Calculated properties

an isolated neutral Rb–Bi atom pair (lowest electronic state found, relative to the separate atoms) was studied in scalar-relativistic r2SCAN (remark: not checked against measurements; lacks spin-orbit coupling, which matters here), where its E_int at R = 3 Å equals -0.650 eV.

Within scalar-relativistic CCSD(T), an isolated neutral Si–Pd atom pair (lowest electronic state found, relative to the separate atoms) (remark: not checked against measurements) is found to have an E_int at R = 0.5 Å of 1202.8 eV, an E_int at R = 0.6 Å of 686.3 eV, an E_int at R = 0.7 Å of 417.3 eV, an E_int at R = 0.9 Å of 162.5 eV, an E_int at R = 1 Å of 98.40 eV and an E_int at R = 1.1 Å of 59.26 eV.

an isolated pair of neutral Co and Hg atoms (lowest electronic state found, relative to the separate atoms) was studied in scalar-relativistic Hartree-Fock (remark: not checked against measurements), where its E_int at R = 2.4 Å equals 1.322 eV.

an isolated neutral F–Ba atom pair (lowest electronic state found, relative to the separate atoms) was studied in scalar-relativistic LDA (remark: not checked against measurements), where its E_int at R = 1.1 Å equals 40.30 eV, its E_int at R = 1.2 Å equals 22.38 eV, its E_int at R = 1.3 Å equals 11.48 eV, its E_int at R = 1.4 Å equals 4.654 eV, its E_int at R = 1.5 Å equals 0.228 eV and its E_int at R = 1.6 Å equals -2.696 eV.

Within scalar-relativistic MP2, an isolated neutral C–Pd atom pair (lowest electronic state found, relative to the separate atoms) (remark: not checked against measurements) is found to have an E_int at R = 0.45 Å of 770.3 eV, an E_int at R = 0.5 Å of 575.0 eV, an E_int at R = 0.6 Å of 326.1 eV, an E_int at R = 0.7 Å of 179.5 eV, an E_int at R = 0.8 Å of 98.35 eV and an E_int at R = 0.9 Å of 53.77 eV.

an isolated pair of neutral Ca and Rb atoms (lowest electronic state found, relative to the separate atoms) was studied in scalar-relativistic PBE0 (remark: not checked against measurements), where its E_int at R = 0.6 Å equals 771.8 eV, its E_int at R = 0.7 Å equals 486.1 eV, its E_int at R = 0.8 Å equals 318.9 eV, its E_int at R = 0.9 Å equals 211.7 eV, its E_int at R = 1 Å equals 141.8 eV and its E_int at R = 1.1 Å equals 98.44 eV.

Within scalar-relativistic r2SCAN, an isolated neutral F–Re atom pair (lowest electronic state found, relative to the separate atoms) (remark: not checked against measurements) is found to have an E_int at R = 0.5 Å of 984.0 eV, an E_int at R = 0.6 Å of 531.6 eV and an E_int at R = 0.7 Å of 293.0 eV.

an isolated pair of neutral Kr and Rh atoms (lowest electronic state found, relative to the separate atoms) was studied in scalar-relativistic PBE0 (remark: not checked against measurements), where its E_int at R = 0.3 Å equals 9873.1 eV, its E_int at R = 0.35 Å equals 6639.4 eV, its E_int at R = 0.4 Å equals 4702.7 eV, its E_int at R = 0.45 Å equals 3342.4 eV, its E_int at R = 0.5 Å equals 2384.3 eV and its E_int at R = 0.6 Å equals 1314.5 eV.

an isolated neutral Sc–Zr atom pair (lowest electronic state found, relative to the separate atoms) was studied in scalar-relativistic Hartree-Fock (remark: not checked against measurements), where its E_int at R = 0.25 Å equals 8904.4 eV, its E_int at R = 0.3 Å equals 5886.8 eV, its E_int at R = 0.35 Å equals 4067.0 eV, its E_int at R = 0.4 Å equals 2799.1 eV, its E_int at R = 0.45 Å equals 1996.9 eV and its E_int at R = 0.5 Å equals 1474.2 eV.

an isolated neutral C–Tl atom pair (lowest electronic state found, relative to the separate atoms) was studied in scalar-relativistic LDA (remark: not checked against measurements), where its E_int at R = 0.5 Å equals 787.0 eV, its E_int at R = 0.6 Å equals 441.5 eV and its E_int at R = 0.7 Å equals 254.0 eV.

Within scalar-relativistic ωB97M-V, an isolated neutral Ni–Nb atom pair (lowest electronic state found, relative to the separate atoms) (remark: not checked against measurements) is found to have an E_int at R = 0.25 Å of 11597.1 eV, an E_int at R = 0.3 Å of 7463.2 eV, an E_int at R = 0.35 Å of 4993.1 eV, an E_int at R = 0.4 Å of 3478.8 eV, an E_int at R = 0.45 Å of 2477.0 eV and an E_int at R = 0.5 Å of 1808.4 eV.

an isolated pair of neutral P and Ta atoms (lowest electronic state found, relative to the separate atoms) was studied in scalar-relativistic LDA (remark: not checked against measurements), where its E_int at R = 0.25 Å equals 10172.6 eV, its E_int at R = 0.3 Å equals 6459.4 eV, its E_int at R = 0.35 Å equals 4314.9 eV, its E_int at R = 0.4 Å equals 2994.4 eV, its E_int at R = 0.45 Å equals 2125.9 eV and its E_int at R = 0.5 Å equals 1527.4 eV.

Within scalar-relativistic PBE0, an isolated pair of neutral Mg and La atoms (lowest electronic state found, relative to the separate atoms) (remark: not checked against measurements) is found to have an E_int at R = 2 Å of 4.412 eV, an E_int at R = 2.2 Å of 2.118 eV, an E_int at R = 2.4 Å of 0.786 eV, an E_int at R = 2.6 Å of 0.065 eV and an E_int at R = 2.8 Å of -0.301 eV.

an isolated neutral Rb–Rb atom pair (lowest electronic state found, relative to the separate atoms) was studied in scalar-relativistic MP2 (remark: not checked against measurements), where its E_int at R = 3.5 Å equals -0.189 eV.

Within scalar-relativistic PBE0, an isolated neutral Ar–In atom pair (lowest electronic state found, relative to the separate atoms) (remark: not checked against measurements) is found to have an E_int at R = 2 Å of 3.837 eV, an E_int at R = 2.2 Å of 1.954 eV, an E_int at R = 2.4 Å of 0.998 eV, an E_int at R = 2.6 Å of 0.503 eV, an E_int at R = 2.8 Å of 0.245 eV and an E_int at R = 3 Å of 0.111 eV.

Within scalar-relativistic LDA, an isolated neutral Te–Pb atom pair (lowest electronic state found, relative to the separate atoms) (remark: not checked against measurements) is found to have an E_int at R = 0.4 Å of 9084.4 eV, an E_int at R = 0.45 Å of 6384.2 eV, an E_int at R = 0.5 Å of 4645.3 eV, an E_int at R = 0.6 Å of 2615.5 eV, an E_int at R = 0.7 Å of 1522.1 eV and an E_int at R = 0.8 Å of 925.5 eV.

Within scalar-relativistic r2SCAN, an isolated neutral Se–Nb atom pair (lowest electronic state found, relative to the separate atoms) (remark: not checked against measurements) is found to have an E_int at R = 0.7 Å of 659.6 eV, an E_int at R = 0.8 Å of 405.4 eV, an E_int at R = 0.9 Å of 259.6 eV, an E_int at R = 1 Å of 168.8 eV, an E_int at R = 1.1 Å of 110.5 eV and an E_int at R = 1.2 Å of 72.25 eV.

Within scalar-relativistic CCSD(T), an isolated neutral B–Ir atom pair (lowest electronic state found, relative to the separate atoms) (remark: not checked against measurements; lacks spin-orbit coupling, which matters here) is found to have an E_int at R = 1.3 Å of 2.245 eV, an E_int at R = 1.4 Å of -1.431 eV and an E_int at R = 1.5 Å of -3.481 eV.

Within scalar-relativistic LDA, an isolated neutral H–P atom pair (lowest electronic state found, relative to the separate atoms) (remark: not checked against measurements) is found to have an E_int at R = 0.6 Å of 34.44 eV, an E_int at R = 0.7 Å of 19.18 eV, an E_int at R = 0.8 Å of 9.739 eV, an E_int at R = 0.9 Å of 3.943 eV, an E_int at R = 1 Å of 0.430 eV and an E_int at R = 1.1 Å of -1.644 eV.

Within scalar-relativistic Hartree-Fock, an isolated pair of neutral Mo and Tc atoms (lowest electronic state found, relative to the separate atoms) (remark: not checked against measurements) is found to have an E_int at R = 0.7 Å of 885.5 eV, an E_int at R = 0.8 Å of 526.9 eV, an E_int at R = 0.9 Å of 309.5 eV, an E_int at R = 1 Å of 183.3 eV, an E_int at R = 1.1 Å of 110.0 eV and an E_int at R = 1.2 Å of 66.79 eV.

Within scalar-relativistic ωB97M-V, an isolated neutral Fe–Re atom pair (lowest electronic state found, relative to the separate atoms) (remark: not checked against measurements; lacks spin-orbit coupling, which matters here) is found to have an E_int at R = 1.6 Å of 4.839 eV, an E_int at R = 1.8 Å of 2.428 eV and an E_int at R = 2 Å of 0.709 eV.

an isolated neutral Se–Cs atom pair (lowest electronic state found, relative to the separate atoms) was studied in scalar-relativistic r2SCAN (remark: not checked against measurements), where its E_int at R = 2.2 Å equals 0.280 eV, its E_int at R = 2.4 Å equals -1.408 eV and its E_int at R = 2.6 Å equals -2.227 eV.

Within scalar-relativistic r2SCAN, an isolated pair of neutral Cr and I atoms (lowest electronic state found, relative to the separate atoms) (remark: not checked against measurements) is found to have an E_int at R = 1.3 Å of 49.87 eV, an E_int at R = 1.4 Å of 33.11 eV, an E_int at R = 1.5 Å of 21.56 eV, an E_int at R = 1.6 Å of 13.56 eV, an E_int at R = 1.8 Å of 4.207 eV and an E_int at R = 2 Å of -0.186 eV.

Within scalar-relativistic LDA, an isolated neutral Sc–Nb atom pair (lowest electronic state found, relative to the separate atoms) (remark: not checked against measurements) is found to have an E_int at R = 1.2 Å of 42.26 eV, an E_int at R = 1.3 Å of 24.50 eV, an E_int at R = 1.4 Å of 13.02 eV, an E_int at R = 1.5 Å of 5.717 eV, an E_int at R = 1.6 Å of 1.251 eV and an E_int at R = 1.8 Å of -2.598 eV.

Within scalar-relativistic ωB97M-V, an isolated neutral Ni–Ta atom pair (lowest electronic state found, relative to the separate atoms) (remark: not checked against measurements; lacks spin-orbit coupling, which matters here) is found to have an E_int at R = 1 Å of 133.0 eV, an E_int at R = 1.1 Å of 78.95 eV, an E_int at R = 1.2 Å of 46.66 eV, an E_int at R = 1.3 Å of 27.14 eV, an E_int at R = 1.4 Å of 15.41 eV and an E_int at R = 1.5 Å of 8.419 eV.

Within scalar-relativistic r2SCAN, an isolated neutral Ti–Au atom pair (lowest electronic state found, relative to the separate atoms) (remark: not checked against measurements; r2SCAN's free Ti atom has a configuration that isn't the lowest in CCSD(T)) is found to have an E_int at R = 1.6 Å of 8.662 eV, an E_int at R = 1.8 Å of 1.770 eV, an E_int at R = 2 Å of -1.311 eV and an E_int at R = 2.2 Å of -2.571 eV.

Within scalar-relativistic MP2, an isolated neutral Mg–Cl atom pair (lowest electronic state found, relative to the separate atoms) (remark: not checked against measurements) is found to have an E_int at R = 0.4 Å of 996.9 eV, an E_int at R = 0.45 Å of 755.1 eV, an E_int at R = 0.5 Å of 558.1 eV, an E_int at R = 0.6 Å of 314.3 eV, an E_int at R = 0.7 Å of 188.9 eV and an E_int at R = 0.8 Å of 120.6 eV.

an isolated neutral P–Xe atom pair (lowest electronic state found, relative to the separate atoms) was studied in scalar-relativistic LDA (remark: not checked against measurements), where its E_int at R = 1.2 Å equals 74.55 eV, its E_int at R = 1.3 Å equals 51.37 eV, its E_int at R = 1.4 Å equals 34.96 eV, its E_int at R = 1.5 Å equals 23.55 eV, its E_int at R = 1.6 Å equals 15.72 eV and its E_int at R = 1.8 Å equals 6.867 eV.

an isolated neutral He–Cu atom pair (lowest electronic state found, relative to the separate atoms) was studied in scalar-relativistic PBE0 (remark: not checked against measurements), where its E_int at R = 1.2 Å equals 3.240 eV, its E_int at R = 1.3 Å equals 2.080 eV, its E_int at R = 1.4 Å equals 1.403 eV, its E_int at R = 1.5 Å equals 1.000 eV, its E_int at R = 1.6 Å equals 0.749 eV and its E_int at R = 1.8 Å equals 0.463 eV.

Within scalar-relativistic LDA, an isolated neutral He–Y atom pair (lowest electronic state found, relative to the separate atoms) (remark: not checked against measurements) is found to have an E_int at R = 1.3 Å of 6.515 eV, an E_int at R = 1.4 Å of 4.221 eV, an E_int at R = 1.5 Å of 2.703 eV, an E_int at R = 1.6 Å of 1.718 eV, an E_int at R = 1.8 Å of 0.706 eV and an E_int at R = 2 Å of 0.334 eV.

Within scalar-relativistic r2SCAN, an isolated neutral N–Se atom pair (lowest electronic state found, relative to the separate atoms) (remark: not checked against measurements) is found to have an E_int at R = 0.9 Å of 62.31 eV, an E_int at R = 1 Å of 34.42 eV, an E_int at R = 1.1 Å of 17.38 eV, an E_int at R = 1.2 Å of 7.271 eV, an E_int at R = 1.3 Å of 1.482 eV and an E_int at R = 1.4 Å of -1.654 eV.

Within scalar-relativistic Hartree-Fock, an isolated neutral Be–Cr atom pair (lowest electronic state found, relative to the separate atoms) (remark: not checked against measurements) is found to have an E_int at R = 1.3 Å of 8.884 eV, an E_int at R = 1.4 Å of 6.730 eV, an E_int at R = 1.5 Å of 5.150 eV, an E_int at R = 1.6 Å of 3.887 eV, an E_int at R = 1.8 Å of 2.037 eV and an E_int at R = 2 Å of 0.937 eV.